Calculated properties

formula & space group & functional & remark & mixing enthalpy with respect to Fmmm W$_{2}$Mo and Fmmm Ta$_{2}$Mo [meV/atom] \\
\hline
TaWMo & Cmmm & rSCAN & doubtful: it includes the strain energy of another functional's geometry & -81.21 \\